{"compound": "Pt2Ti2S3Se5", "space_group": "Pm", "system": "+2.25% uniaxial strain along [001], other dimensions held", "method": "rVV10", "remark": "without LO-TO splitting", "highest Γ-point phonon frequency [cm^-1]": 310}
{"compound": "Zn3STe2", "space_group": "Imm2", "method": "HISS+SOC", "computed lowest direct bandgap [eV]": 2.279}
{"compound": "SnMoW6", "space_group": "Pm-3", "method": "HSE06", "K0 [GPa]": 289}
{"compound": "BaPtAuIn", "space_group": "R3m", "method": "SevenNet-l3i5 (machine-learned potential)", "E_f [eV atom⁻¹]": -0.65}
{"compound": "GaAl2As3", "space_group": "C222", "method": "GFN1-xTB (tight binding)", "average volume per atom [A^3/atom]": 22.4}
{"compound": "Zn3PbSSe3", "space_group": "Pmm2", "method": "LDA", "remark": "doubtful", "hole eff. mass (directional harmonic avg.) [mₑ]": 0.631}
{"compound": "NiAs-type TiAs", "system": "+1.5% shear strain between [11-20] and [1-100]", "method": "PBEsol", "resistivity ρ at 300 K [μΩ·cm]": 37.7}
{"compound": "ZnAuZr2", "space_group": "Cmmm", "method": "PBEsol", "lowest zone-centre optic mode frequency (negative when imaginary) [cm^-1]": 73.83}
{"compound": "Zn4Mg4S7Se", "space_group": "P3m1", "method": "r2SCAN+SOC", "average electron effective mass [mₑ]": 0.22}
{"compound": "Si2Ge3C", "space_group": "Imm2", "system": "-0.5% biaxial strain in the (001) plane", "method": "GFN1-xTB (tight binding)", "average volume per atom [A^3/atom]": 19.4}
{"compound": "KFrF2", "space_group": "R-3m", "system": "-1.2% biaxial strain in the (0001) plane", "method": "HSE06", "computed Eg [eV]": 6.95}
{"compound": "C11b PdTi2", "method": "PBEsol", "remark": "without LO-TO splitting", "highest Γ-point phonon frequency [cm^-1]": 315}
{"compound": "Sr4Au4As3P", "space_group": "Imm2", "method": "PBEsol", "average bond length from As to its 2 closest atoms [Å]": 2.489}
{"compound": "PtScMg", "space_group": "Cmcm", "method": "BEEF-vdW", "DOS near EF (about ±0.2 eV) [states/eV per atom]": 0.687, "G_VRH [GPa]": 37.16, "E_Hill [GPa]": 98.29, "polycrystalline Poisson's ratio ν (Hill average)": 0.323, "polycrystalline longitudinal sound velocity [km s⁻¹]": 4.307, "isotropic aggregate VS [km s⁻¹]": 2.205}
{"compound": "cubic GaN", "system": "+1% biaxial strain in the (110) plane", "method": "RS-DDH", "computed Eg [eV]": 2.88, "observed": "unstrained GaN (zincblende, F-43m): band gap = 3.23 eV (direct, modulated photoreflectance)"}
{"compound": "PbGaIO6", "space_group": "P312", "method": "SevenNet-l3i5 (machine-learned potential)", "E_f [eV atom⁻¹]": -1.00}